Relaxed structures from a DFT study of interstitial H near the interface of amorphous SiO2 on monolayer MoS2

They can include metastable forms and reference structures, such as a clean host or a free molecule. Learned potentials proposed many of the starting structures, and made any amorphous part.

A periodic cell (H9Mo16O86S32Si41, charge -1), relaxed in r2SCAN+rVV10:
184
Lattice="12.6898 0 0 0 10.9897 0 0 0 22.2049" pbc="T T T"
S 2.447 2.714 1.593
S 5.621 2.707 1.593
S 8.795 2.701 1.589
S 11.965 2.708 1.586
S 0.862 5.464 1.594
S 4.031 5.456 1.597
S 7.207 5.45 1.59
S 10.383 5.459 1.589
S 2.451 8.206 1.625
S 5.62 8.206 1.596
S 8.798 8.212 1.594
S 11.956 8.198 1.603
S 0.86 10.949 1.6
S 7.204 10.949 1.597
S 10.378 10.941 1.593
S 4.03 10.952 1.599
Mo 0.862 1.795 3.147
Mo 4.034 1.797 3.149
Mo 7.209 1.792 3.15
Mo 10.38 1.787 3.146
Mo 5.619 4.538 3.149
Mo 8.8 4.534 3.141
Mo 11.964 4.545 3.143
Mo 7.216 7.287 3.14
Mo 2.446 4.543 3.153
Mo 0.852 7.287 3.162
Mo 4.039 7.282 3.157
Mo 10.374 7.286 3.156
Mo 2.448 10.045 3.164
Mo 5.619 10.04 3.156
Mo 8.789 10.029 3.154
Mo 11.963 10.029 3.154
S 2.446 2.71 4.708
S 5.622 2.709 4.708
S 8.8 2.706 4.706
S 11.966 2.718 4.685
S 0.853 5.453 4.715
S 4.036 5.452 4.712
S 7.214 5.453 4.699
S 10.375 5.451 4.703
S 2.447 8.204 4.716
S 5.635 8.195 4.697
S 8.787 8.197 4.714
S 11.954 8.201 4.721
S 10.372 10.94 4.7
S 0.855 10.959 4.715
S 4.035 10.964 4.713
S 7.206 10.954 4.712
H 4.839 8.489 7.101
O 10.899 1.473 7.217
H 10.959 0.544 7.468
O 4.598 9.338 7.48
O 10.937 4.04 7.676
O 10.987 6.704 7.661
H 10.433 7.614 7.688
O 9.715 8.834 7.686
H 12.04 9.602 7.741
H 0.002 9.969 7.707
O 0.56 2.705 7.875
O 7.203 9.804 7.966
Si 11.608 2.64 8.076
O 5.22 0.609 8.53
Si 5.688 10.044 8.454
Si 10.8 5.419 8.558
Si 8.481 8.984 8.631
O 3.065 2.147 8.778
Si 1.516 2.369 9.153
O 7.856 7.558 9.174
O 9.325 5.334 9.269
Si 4.521 1.763 9.402
O 5.495 3.043 9.397
O 6.606 5.323 9.461
O 11.399 2.335 9.681
O 11.989 5.261 9.683
O 0.921 0.971 9.786
Si 7.996 6.098 9.791
O 5.597 9.451 9.959
O 8.786 9.783 10.034
Si 5.519 4.423 10.228
O 4.021 5.022 10.209
O 1.311 3.551 10.262
O 1.678 6.132 10.395
O 11.215 10.794 10.405
Si 12.135 1.127 10.472
Si 0.571 4.96 10.6
O 3.874 7.554 10.581
O 4.361 1.404 10.976
Si 3.18 6.165 10.969
Si 9.695 10.664 10.973
O 9.082 1.189 11.091
Si 4.58 8.897 11.056
O 3.414 9.992 11.341
O 8.047 6.019 11.425
O 5.832 4.281 11.824
O 12.441 1.499 12.026
O 10.519 5.943 11.975
Si 3.728 0.414 12.075
O 9.117 3.614 12.171
O 0.189 5.028 12.202
Si 8.591 2.091 12.337
Si 9.109 5.24 12.34
O 6.965 2.069 12.399
O 5.446 8.665 12.416
O 9.725 10.05 12.493
O 0.7 10.07 12.492
O 2.376 1.092 12.637
O 3.16 5.971 12.595
O 12.463 7.612 12.729
Si 11.86 6.115 12.85
Si 0.839 0.657 12.871
Si 6.044 3.238 13.023
O 4.793 0.061 13.256
Si 0.656 8.756 13.426
Si 5.781 9.791 13.536
O 7.31 10.272 13.524
O 2.175 8.2 13.647
O 9.066 1.286 13.688
O 4.646 2.724 13.672
Si 8.868 10.651 13.738
O 8.865 5.533 13.909
Si 2.773 6.725 13.97
O 6.852 3.873 14.292
O 0.487 0.859 14.43
O 11.415 5.939 14.411
O 1.603 5.966 14.831
O 4.119 6.84 14.884
O 0.049 9.257 14.864
Si 9.915 5.989 15.038
O 5.494 9.135 14.98
O 9.386 10.04 15.131
Si 4.054 2.796 15.179
O 2.806 3.788 15.182
O 9.349 7.429 15.512
Si 0.276 10.707 15.556
O 3.559 1.349 15.702
Si 4.792 7.959 15.832
Si 6.755 3.643 15.89
Si 1.796 4.787 15.927
O 5.183 3.381 16.201
Si 9.269 8.868 16.23
O 9.93 4.96 16.289
O 7.596 2.325 16.357
O 0.497 3.916 16.414
O 11.748 0.207 16.455
O 1.618 10.666 16.456
O 3.638 8.649 16.739
O 7.36 4.885 16.753
Si 2.666 0.807 16.934
O 5.919 7.381 16.87
O 7.878 9.103 17.064
O 10.546 8.897 17.209
O 2.435 5.417 17.286
Si 8.834 4.882 17.478
O 9.594 1.091 17.556
O 1.88 2.028 17.644
Si 11.153 0.815 17.817
Si 8.344 2.071 17.785
Si 0.601 3.028 17.795
Si 6.678 8.389 17.916
O 3.639 0.068 17.989
Si 3.855 9.456 18.13
O 11.963 2.184 18.155
O 8.926 3.499 18.311
O 9.139 6.121 18.444
O 5.457 9.325 18.5
H 6.752 0.762 18.709
O 12.683 8.508 18.715
Si 11.159 9.069 18.693
O 7.318 1.514 18.903
Si 2.111 5.228 18.88
O 0.966 4.064 18.987
O 11.255 10.676 18.989
O 2.734 8.888 19.145
O 7.403 7.798 19.236
H 3.945 4.066 19.433
O 1.559 6.584 19.524
Si 8.878 7.206 19.618
Si 1.328 8.179 19.595
O 3.456 4.849 19.695
O 10.104 8.283 19.656
O 8.851 6.549 21.084
O 0.946 8.685 21.074
H 8.067 6.096 21.408
H 1.592 8.586 21.786

A periodic cell (H9Mo16O86S32Si41, charge -1), relaxed in r2SCAN+rVV10:
184
Lattice="12.6898 0 0 0 10.9897 0 0 0 22.2049" pbc="T T T"
S 0.755 0.29 1.619
S 3.93 0.295 1.599
S 7.113 0.292 1.595
S 10.296 0.287 1.61
S 2.342 3.039 1.608
S 5.526 3.034 1.595
S 8.708 3.027 1.598
S 11.872 3.028 1.602
S 0.768 5.789 1.607
S 3.931 5.779 1.597
S 7.113 5.771 1.588
S 10.297 5.779 1.6
S 2.35 8.536 1.631
S 5.522 8.535 1.586
S 8.712 8.539 1.587
S 11.868 8.539 1.619
Mo 5.524 4.866 3.149
Mo 8.704 4.861 3.146
Mo 7.122 7.613 3.127
Mo 5.523 10.369 3.149
Mo 8.7 10.362 3.149
Mo 0.759 2.12 3.174
Mo 3.939 2.125 3.152
Mo 7.114 2.121 3.153
Mo 10.291 2.117 3.168
Mo 2.352 4.87 3.165
Mo 11.872 4.86 3.152
Mo 0.76 7.615 3.173
Mo 3.944 7.609 3.151
Mo 10.282 7.612 3.156
Mo 2.35 10.376 3.168
Mo 11.867 10.366 3.187
S 0.765 0.296 4.743
S 3.942 0.305 4.71
S 7.111 0.29 4.711
S 10.272 0.29 4.733
S 2.356 3.036 4.721
S 5.528 3.039 4.71
S 8.698 3.038 4.714
S 11.87 3.037 4.724
S 0.759 5.777 4.726
S 3.946 5.783 4.713
S 7.117 5.786 4.696
S 10.279 5.773 4.705
S 2.359 8.534 4.719
S 5.545 8.521 4.678
S 8.688 8.525 4.699
S 11.859 8.524 4.734
O 11.694 1.391 6.901
H 4.581 8.891 6.851
H 11.806 6.549 7.296
O 4.532 9.712 7.348
H 9.001 1.009 7.371
O 10.779 3.842 7.633
H 10.225 8.137 7.714
O 9.677 8.943 7.694
H 1.21 2.798 7.789
O 11.005 6.499 7.827
Si 10.792 2.195 7.885
O 7.177 9.674 7.914
O 9.212 1.731 7.969
Si 5.681 9.999 8.446
Si 10.773 5.084 8.636
Si 8.421 8.964 8.692
O 5.502 0.55 8.876
O 3.235 1.93 8.966
Si 1.651 2.244 9.069
O 8.027 7.48 9.19
O 9.315 5.207 9.331
O 0.899 0.844 9.477
O 11.327 2.167 9.479
O 5.576 3.065 9.491
O 6.596 5.383 9.544
Si 4.696 1.727 9.609
O 11.964 4.964 9.728
O 5.497 9.042 9.738
Si 8.036 6.036 9.863
O 8.693 9.804 10.043
Si 12.133 0.987 10.198
O 4.045 5.048 10.249
O 1.327 3.322 10.277
Si 5.537 4.446 10.311
O 11.193 10.648 10.272
O 1.612 5.918 10.405
Si 0.56 4.699 10.642
O 3.592 7.567 10.737
Si 9.715 10.64 10.936
Si 3.086 6.08 11.025
Si 4.53 8.826 10.993
O 9.133 1.163 11.1
O 4.546 1.495 11.21
O 3.552 10.097 11.202
O 8.108 5.981 11.49
O 12.496 1.334 11.765
O 5.841 4.302 11.906
O 10.581 5.904 12.002
Si 3.796 0.412 12.133
O 9.203 3.568 12.186
O 0.18 4.815 12.244
Si 8.649 2.056 12.349
O 5.476 8.645 12.306
O 7.025 2.082 12.421
Si 9.184 5.185 12.384
O 0.786 9.932 12.402
O 9.759 9.999 12.446
O 2.38 1.018 12.604
O 3.08 5.827 12.639
Si 0.833 0.545 12.714
O 12.614 7.45 12.711
Si 11.936 5.991 12.873
Si 6.088 3.223 13.071
Si 0.734 8.66 13.392
O 7.33 10.23 13.445
O 4.76 10.926 13.355
Si 5.815 9.698 13.495
O 9.104 1.221 13.688
O 4.709 2.684 13.745
O 2.254 8.133 13.681
Si 8.893 10.587 13.694
O 8.946 5.441 13.955
Si 2.79 6.633 14.007
O 0.371 0.777 14.248
O 6.902 3.857 14.336
O 11.486 5.866 14.437
O 0.059 9.193 14.786
O 1.621 5.925 14.908
O 4.171 6.703 14.87
O 5.62 8.943 14.901
Si 9.993 5.915 15.08
O 9.391 9.949 15.08
Si 4.123 2.785 15.252
O 2.862 3.762 15.253
Si 0.275 10.671 15.431
O 9.398 7.348 15.531
O 3.655 1.335 15.77
Si 4.858 7.838 15.791
Si 6.821 3.617 15.933
Si 1.829 4.741 15.996
Si 9.29 8.804 16.207
O 5.247 3.39 16.264
O 10.025 4.908 16.347
O 1.663 10.652 16.26
O 11.8 0.168 16.403
O 7.64 2.277 16.373
O 0.532 3.857 16.451
O 3.7 8.584 16.646
O 7.456 4.838 16.801
Si 2.68 0.733 16.903
O 5.955 7.273 16.864
O 7.893 9.033 17.03
O 10.567 8.87 17.18
O 2.446 5.365 17.367
O 9.623 0.983 17.529
Si 8.925 4.805 17.532
O 1.868 1.915 17.646
Si 11.192 0.738 17.777
Si 8.399 1.989 17.788
Si 0.618 2.943 17.814
Si 6.707 8.306 17.889
O 3.583 10.926 17.977
O 11.96 2.123 18.14
Si 3.871 9.336 18.073
O 9.01 3.4 18.326
O 9.219 6.017 18.533
O 5.473 9.235 18.459
H 6.823 0.673 18.728
O 0.021 8.399 18.655
Si 11.204 9.003 18.657
O 7.375 1.437 18.911
O 11.337 10.606 18.949
O 0.992 3.948 19.028
Si 2.108 5.142 18.955
O 2.769 8.693 19.063
O 7.446 7.728 19.203
H 3.954 4.008 19.535
O 1.51 6.476 19.61
Si 8.919 7.165 19.635
Si 1.338 8.081 19.57
O 10.145 8.241 19.632
O 3.45 4.785 19.783
O 0.96 8.704 21.003
O 8.857 6.599 21.135
H 8.046 6.217 21.485
H 1.584 8.655 21.739

A periodic cell (H9Mo16O86S32Si41, net moment 1 μB), relaxed in r2SCAN+rVV10:
184
Lattice="12.6898 0 0 0 10.9897 0 0 0 22.2049" pbc="T T T"
S 1.961 2.7 1.697
S 5.118 2.687 1.68
S 8.293 2.687 1.657
S 11.476 2.694 1.654
S 0.383 5.445 1.673
S 3.536 5.43 1.682
S 6.712 5.429 1.659
S 9.888 5.435 1.659
S 1.967 8.185 1.705
S 5.123 8.183 1.672
S 8.3 8.191 1.654
S 11.474 8.187 1.661
S 0.373 10.934 1.664
S 3.538 10.944 1.676
S 6.704 10.937 1.661
S 9.883 10.932 1.65
Mo 0.36 1.767 3.219
Mo 3.546 1.769 3.246
Mo 6.711 1.773 3.221
Mo 9.882 1.772 3.205
Mo 1.953 4.536 3.249
Mo 5.126 4.52 3.229
Mo 8.302 4.518 3.211
Mo 11.471 4.535 3.207
Mo 0.364 7.271 3.228
Mo 3.541 7.253 3.235
Mo 6.729 7.261 3.208
Mo 9.879 7.268 3.207
Mo 1.956 10.029 3.232
Mo 5.125 10.027 3.221
Mo 8.293 10.017 3.208
Mo 11.468 10.025 3.211
S 11.469 2.71 4.732
S 5.145 8.173 4.747
S 9.87 10.933 4.749
S 1.933 2.688 4.801
S 5.139 2.691 4.788
S 8.305 2.688 4.769
S 0.35 5.449 4.788
S 3.552 5.435 4.796
S 6.725 5.436 4.769
S 9.878 5.438 4.759
S 1.955 8.19 4.784
S 8.301 8.185 4.765
S 11.46 8.195 4.761
S 0.36 10.931 4.776
S 3.543 10.931 4.786
S 6.715 10.933 4.771
H 1.164 2.639 6.849
H 4.898 8.896 6.773
H 11.716 6.585 6.891
O 11.131 1.23 7.216
H 10.905 0.348 7.546
O 4.695 9.527 7.48
O 11.094 3.918 7.63
H 10.41 8.45 7.571
O 11.124 6.611 7.655
O 0.762 2.608 7.777
O 9.919 9.266 7.756
Si 11.681 2.487 8.008
O 7.354 9.852 7.955
Si 5.83 10.101 8.451
Si 10.958 5.271 8.551
O 5.502 0.686 8.675
Si 8.601 9.12 8.686
O 3.276 2.146 8.753
O 8.259 7.582 9.046
Si 1.758 2.305 9.187
O 9.486 5.28 9.204
Si 4.756 1.867 9.442
O 5.664 3.186 9.368
O 6.771 5.473 9.431
O 11.638 2.296 9.608
O 12.152 5.176 9.641
O 1.098 0.918 9.713
Si 8.209 6.141 9.74
O 5.767 9.373 9.899
O 8.88 9.873 10.091
O 1.449 3.52 10.19
Si 5.695 4.56 10.216
O 4.202 5.162 10.195
Si 12.323 1.073 10.444
O 1.815 6.107 10.356
O 11.353 10.783 10.366
Si 0.731 4.938 10.597
O 3.876 7.691 10.627
O 4.525 1.613 11.024
Si 3.302 6.245 10.976
Si 4.712 8.983 11.037
Si 9.847 10.737 11.01
O 9.303 1.284 11.081
O 3.638 10.181 11.248
O 8.282 6.111 11.36
O 6.029 4.403 11.801
O 10.732 6.011 11.927
O 12.633 1.509 11.961
Si 3.922 0.551 12.082
O 9.312 3.701 12.136
O 0.343 5.01 12.182
O 7.14 2.175 12.326
Si 8.764 2.186 12.322
Si 9.315 5.326 12.315
O 5.575 8.756 12.395
O 0.906 10.107 12.459
O 9.892 10.137 12.517
O 2.536 1.177 12.628
O 3.278 6.011 12.588
O 0.027 7.628 12.68
Si 12.06 6.158 12.835
Si 1.018 0.69 12.865
Si 6.226 3.336 12.995
O 4.964 0.15 13.256
Si 0.861 8.797 13.411
Si 5.932 9.861 13.535
O 7.464 10.342 13.494
O 4.824 2.825 13.635
O 2.384 8.269 13.642
O 9.207 1.376 13.673
Si 9.01 10.742 13.757
O 9.051 5.64 13.866
Si 2.95 6.78 13.978
O 7.059 3.935 14.258
O 0.602 0.902 14.394
O 11.591 6.018 14.381
O 1.77 6.044 14.838
O 0.212 9.301 14.822
O 4.314 6.881 14.856
Si 10.089 6.089 15.019
O 5.648 9.191 14.965
O 9.529 10.144 15.143
Si 4.236 2.887 15.155
O 2.983 3.873 15.151
O 9.521 7.533 15.466
Si 0.449 10.746 15.537
O 3.753 1.434 15.662
Si 4.965 8.002 15.826
Si 6.949 3.715 15.866
Si 1.976 4.855 15.933
O 5.371 3.475 16.159
Si 9.417 8.952 16.23
O 7.778 2.392 16.331
O 10.11 5.056 16.258
O 0.679 3.98 16.406
O 1.836 10.712 16.353
O 11.952 0.241 16.468
O 7.553 4.959 16.718
O 3.8 8.672 16.726
O 6.1 7.43 16.85
Si 2.856 0.86 16.882
O 8.019 9.174 17.043
O 10.688 8.976 17.202
O 2.628 5.473 17.284
O 9.781 1.156 17.51
Si 9.021 4.958 17.458
O 2.043 2.058 17.592
Si 11.332 0.873 17.814
Si 8.536 2.138 17.759
Si 0.786 3.078 17.782
O 3.818 0.11 17.933
Si 6.838 8.442 17.911
O 12.141 2.245 18.138
Si 4.009 9.497 18.113
O 9.125 3.567 18.27
O 9.32 6.194 18.424
O 5.606 9.358 18.492
O 0.159 8.581 18.634
H 6.971 0.821 18.726
Si 11.325 9.135 18.681
O 7.517 1.594 18.884
Si 2.29 5.292 18.883
O 1.175 4.098 18.976
O 11.413 10.741 18.989
O 2.874 8.958 19.123
O 7.58 7.862 19.22
O 1.7 6.649 19.488
H 4.066 4.112 19.591
Si 9.055 7.27 19.61
Si 1.464 8.244 19.561
O 10.284 8.341 19.648
O 3.629 4.956 19.718
O 1.017 8.759 21.012
O 9.013 6.613 21.072
H 8.213 6.186 21.389
H 1.537 8.565 21.805

A periodic cell (H9Mo16O86S32Si41, charge -1), relaxed in r2SCAN+rVV10:
184
Lattice="12.6898 0 0 0 10.9897 0 0 0 22.2049" pbc="T T T"
S 1.28 2.202 1.514
S 4.459 2.21 1.505
S 7.629 2.21 1.498
S 10.815 2.201 1.502
S 2.869 4.948 1.536
S 9.218 4.945 1.528
S 12.397 4.942 1.526
S 6.045 4.951 1.529
S 1.293 7.671 1.546
S 4.456 7.681 1.537
S 7.628 7.684 1.531
S 10.814 7.692 1.531
S 2.874 10.425 1.516
S 6.047 10.436 1.506
S 9.228 10.428 1.499
S 12.393 10.436 1.521
Mo 9.217 1.281 3.039
Mo 2.876 1.281 3.051
Mo 6.048 1.286 3.054
Mo 12.39 1.282 3.078
Mo 1.287 4.021 3.091
Mo 4.46 4.028 3.081
Mo 7.633 4.027 3.078
Mo 10.808 4.024 3.076
Mo 2.874 6.769 3.104
Mo 6.05 6.775 3.092
Mo 9.223 6.778 3.083
Mo 12.391 6.771 3.083
Mo 1.285 9.519 3.08
Mo 4.466 9.524 3.075
Mo 7.64 9.527 3.063
Mo 10.808 9.526 3.077
S 1.296 2.178 4.629
S 4.459 2.186 4.623
S 7.638 2.187 4.618
S 10.785 2.191 4.608
S 6.05 4.937 4.641
S 9.221 4.941 4.638
S 12.387 4.938 4.643
S 4.468 7.701 4.647
S 7.64 7.704 4.641
S 10.806 7.697 4.636
S 2.875 10.448 4.624
S 12.39 10.441 4.639
S 6.062 10.453 4.608
S 9.218 10.455 4.62
S 2.875 4.93 4.652
S 1.28 7.693 4.652
H 12.391 2.987 6.193
H 4.904 8.905 7.003
H 12.077 6.755 7.223
O 11.624 1.221 7.295
O 4.832 9.768 7.421
O 9.95 9.117 7.611
Si 12.19 2.74 7.696
H 10.501 8.312 7.676
O 11.231 4.119 7.758
O 1.168 3.002 7.925
O 11.369 6.773 7.876
O 7.483 9.938 7.909
H 11.284 0.644 7.985
Si 5.986 10.271 8.434
O 5.716 0.857 8.668
Si 11.169 5.375 8.729
Si 8.745 9.238 8.666
O 3.555 2.378 8.925
Si 1.979 2.559 9.234
O 8.351 7.793 9.279
O 9.691 5.519 9.386
Si 5.005 2.018 9.528
O 11.912 2.48 9.459
O 5.968 3.31 9.507
O 6.976 5.642 9.58
O 1.399 1.116 9.782
O 12.351 5.31 9.841
Si 8.399 6.33 9.916
O 5.904 9.515 9.862
O 9.123 10.163 9.936
O 11.596 0 10.311
Si 12.557 1.324 10.336
Si 5.918 4.69 10.334
O 4.412 5.263 10.295
O 1.746 3.664 10.435
O 2.013 6.255 10.478
Si 0.958 5.041 10.74
O 4.107 7.795 10.662
Si 10.095 10.952 10.92
Si 3.51 6.363 11.049
Si 4.909 9.112 11.045
O 9.512 1.479 11.084
O 4.876 1.664 11.107
O 3.826 10.284 11.309
O 8.471 6.276 11.541
O 0.108 1.666 11.93
O 6.235 4.557 11.927
Si 4.13 0.664 12.121
O 10.947 6.202 12.076
O 9.558 3.863 12.221
O 0.579 5.178 12.34
O 7.394 2.339 12.438
Si 9.02 2.342 12.358
Si 9.546 5.479 12.435
O 5.829 8.909 12.374
O 10.093 10.274 12.41
O 1.117 10.273 12.488
O 2.752 1.337 12.613
O 3.519 6.181 12.674
Si 1.209 0.881 12.806
O 0.245 7.801 12.809
Si 12.296 6.323 12.955
Si 6.463 3.481 13.096
O 5.136 0.249 13.337
O 7.697 10.528 13.447
Si 1.093 8.996 13.469
Si 6.18 10.008 13.518
O 9.494 1.492 13.68
O 5.064 2.966 13.749
O 2.62 8.462 13.707
Si 9.263 10.861 13.683
O 9.299 5.728 14.006
Si 3.181 6.973 14.04
O 0.855 1.113 14.366
O 7.278 4.095 14.368
O 11.842 6.17 14.514
O 2.007 6.257 14.929
O 4.546 7.062 14.929
O 0.464 9.529 14.885
O 6.003 9.298 14.951
Si 10.342 6.195 15.137
O 9.776 10.208 15.057
Si 4.468 3.07 15.254
O 3.263 4.114 15.28
Si 0.651 0.018 15.533
O 9.749 7.625 15.604
O 3.924 1.637 15.752
Si 5.242 8.195 15.842
Si 7.182 3.868 15.966
Si 2.217 5.08 16.025
Si 9.68 9.106 16.227
O 5.612 3.608 16.283
O 12.106 0.531 16.403
O 8.023 2.552 16.433
O 10.361 5.163 16.385
O 1.964 0.001 16.48
O 0.925 4.185 16.477
O 4.095 8.963 16.693
O 7.784 5.113 16.823
O 6.34 7.63 16.917
Si 3.038 1.092 16.986
O 8.298 9.373 17.065
O 10.974 9.192 17.178
O 2.813 5.722 17.399
Si 9.25 5.102 17.562
O 9.995 1.309 17.653
O 2.291 2.312 17.739
Si 11.573 1.072 17.821
Si 8.748 2.294 17.873
Si 1.002 3.304 17.862
Si 7.108 8.662 17.932
O 4.014 0.326 18.019
Si 4.286 9.722 18.113
O 12.362 2.449 18.177
O 9.325 3.723 18.405
O 9.55 6.35 18.512
O 5.887 9.613 18.495
O 0.424 8.692 18.659
Si 11.614 9.316 18.656
H 7.154 0.978 18.786
O 7.708 1.74 18.977
Si 2.485 5.503 18.992
O 11.767 10.915 18.961
O 1.329 4.344 19.062
O 3.181 9.085 19.103
O 7.843 8.088 19.251
H 4.27 4.274 19.563
Si 9.316 7.49 19.636
Si 1.75 8.457 19.588
O 10.547 8.558 19.625
O 1.954 6.855 19.671
O 3.821 5.088 19.801
O 1.352 9.142 20.99
O 9.31 6.89 21.124
H 8.601 6.31 21.41
H 2.032 9.422 21.612

A periodic cell (H9Mo16O86S32Si41, charge -1), relaxed in r2SCAN+rVV10:
184
Lattice="12.6898 0 0 0 10.9897 0 0 0 22.2049" pbc="T T T"
S 2.475 2.719 1.557
S 5.652 2.713 1.556
S 8.827 2.706 1.552
S 11.997 2.713 1.552
S 0.893 5.469 1.558
S 4.061 5.461 1.56
S 7.236 5.455 1.553
S 10.414 5.462 1.552
S 2.481 8.211 1.589
S 5.651 8.211 1.559
S 8.83 8.216 1.56
S 11.987 8.204 1.571
S 10.41 10.949 1.558
S 0.889 10.955 1.566
S 4.06 10.957 1.561
S 7.236 10.954 1.56
Mo 0.892 1.801 3.114
Mo 4.064 1.803 3.111
Mo 7.24 1.798 3.112
Mo 10.412 1.795 3.112
Mo 2.476 4.548 3.117
Mo 5.649 4.543 3.112
Mo 8.829 4.538 3.104
Mo 11.995 4.549 3.107
Mo 0.884 7.291 3.127
Mo 4.07 7.287 3.12
Mo 7.246 7.291 3.104
Mo 10.405 7.288 3.12
Mo 5.649 10.045 3.118
Mo 8.821 10.037 3.117
Mo 11.993 10.036 3.121
Mo 2.478 10.05 3.128
S 2.477 2.715 4.673
S 5.653 2.714 4.67
S 8.83 2.712 4.672
S 11.997 2.725 4.654
S 10.404 5.45 4.665
S 0.885 5.457 4.679
S 4.066 5.457 4.675
S 7.244 5.457 4.663
S 2.479 8.21 4.68
S 5.666 8.201 4.659
S 8.818 8.202 4.676
S 11.986 8.206 4.686
S 0.885 10.964 4.683
S 4.065 10.972 4.673
S 7.236 10.96 4.675
S 10.402 10.951 4.667
H 4.875 8.542 7.051
O 11.024 1.515 7.169
H 11.075 6.332 7.234
O 4.641 9.411 7.39
H 10.757 0.684 7.573
O 10.935 4.111 7.691
O 9.699 9.151 7.757
O 0.574 2.79 7.916
O 7.216 9.933 8
Si 11.605 2.739 8.08
H 10.379 8.541 8.142
Si 5.666 10.103 8.434
O 5.204 0.656 8.543
Si 10.848 5.653 8.54
Si 8.405 9.075 8.718
O 3.062 2.167 8.789
O 9.254 5.324 9.027
O 7.837 7.593 9.029
Si 1.51 2.382 9.171
O 10.873 7.28 9.222
Si 4.515 1.815 9.418
O 5.501 3.084 9.405
O 6.562 5.399 9.41
O 12.034 5.127 9.645
Si 8.009 6.113 9.646
O 11.366 2.312 9.663
O 0.905 0.959 9.753
O 5.563 9.427 9.899
Si 5.525 4.478 10.215
O 4.017 5.048 10.219
H 10.963 7.329 10.179
O 8.734 9.743 10.164
O 1.355 3.506 10.346
Si 12.116 1.114 10.43
O 1.664 6.114 10.412
O 11.182 10.776 10.378
Si 0.576 4.914 10.61
O 3.831 7.578 10.607
O 4.373 1.449 10.993
Si 3.161 6.173 10.983
Si 4.564 8.919 11.04
Si 9.692 10.679 11.021
O 9.071 1.199 11.099
O 8.109 6.071 11.284
O 3.423 10.037 11.319
O 5.871 4.35 11.81
O 10.553 5.974 11.924
O 12.414 1.475 11.992
Si 3.725 0.45 12.073
O 9.117 3.659 12.132
O 0.192 5.008 12.221
Si 8.588 2.138 12.324
Si 9.12 5.292 12.251
O 6.963 2.119 12.383
O 5.465 8.713 12.381
O 0.708 10.071 12.472
O 9.761 10.102 12.549
O 2.362 1.112 12.624
O 3.157 5.975 12.609
O 12.487 7.612 12.711
Si 0.826 0.663 12.843
Si 11.876 6.115 12.839
Si 6.048 3.294 13.006
O 4.782 0.086 13.261
Si 0.666 8.765 13.414
Si 5.787 9.825 13.518
O 7.313 10.327 13.505
O 4.641 2.776 13.64
O 2.187 8.221 13.644
O 9.057 1.351 13.69
O 8.832 5.63 13.806
Si 8.863 10.717 13.761
Si 2.774 6.743 13.974
O 6.848 3.909 14.29
O 0.466 0.868 14.401
O 11.379 5.972 14.385
O 1.595 6.003 14.841
O 0.045 9.268 14.846
O 4.124 6.855 14.883
Si 9.863 6.044 14.972
O 5.518 9.141 14.954
Si 4.036 2.823 15.144
O 2.784 3.811 15.152
O 9.351 10.111 15.165
O 9.311 7.485 15.465
Si 0.267 10.722 15.533
O 3.543 1.373 15.659
Si 4.802 7.983 15.817
Si 6.729 3.667 15.885
Si 1.788 4.808 15.92
O 5.157 3.397 16.18
O 9.852 4.998 16.208
Si 9.247 8.903 16.227
O 11.741 0.22 16.439
O 7.577 2.354 16.355
O 0.486 3.946 16.41
O 1.611 10.69 16.431
O 3.646 8.687 16.709
O 7.309 4.91 16.761
Si 2.66 0.833 16.9
O 5.916 7.408 16.869
O 7.869 9.128 17.082
O 10.534 8.904 17.192
O 2.446 5.419 17.279
Si 8.804 4.925 17.438
O 9.592 1.13 17.539
O 1.88 2.053 17.616
Si 11.148 0.835 17.799
Si 8.347 2.115 17.774
Si 0.6 3.048 17.784
Si 6.666 8.412 17.924
O 3.638 0.099 17.956
O 11.967 2.198 18.143
Si 3.849 9.487 18.106
O 8.937 3.548 18.276
O 9.13 6.174 18.385
O 5.443 9.347 18.502
H 6.771 0.815 18.732
O 12.67 8.526 18.699
Si 11.147 9.087 18.675
O 7.336 1.571 18.912
Si 2.112 5.244 18.872
O 0.969 4.077 18.981
O 11.239 10.694 18.969
O 2.719 8.917 19.11
O 7.386 7.814 19.245
H 3.944 4.091 19.446
O 1.555 6.606 19.499
Si 8.871 7.223 19.594
Si 1.321 8.201 19.571
O 10.092 8.305 19.643
O 3.452 4.874 19.7
O 8.865 6.527 21.042
O 0.948 8.707 21.053
H 8.078 6.083 21.372
H 1.602 8.609 21.758
